An In atom (bonded to 6 O; 3.48 Å from the defect) at an O vacancy (charge +2; the missing O was bonded to 1 In, 1 Ga and 1 Zn; nearest metals Ga at 2.1 Å, In at 2.5 Å, Zn at 2.5 Å, In at 3.3 Å and Ga at 3.4 Å) in reduced-density amorphous InGaZnO4 (ρ = 4.75 g cm⁻³) was studied in LAK on r²SCAN geometries (remark: such values missed their lab check, which had only other elements; a learned potential made the glass), where its ¹¹⁵In quadrupolar coupling constant C_Q equals -138 MHz.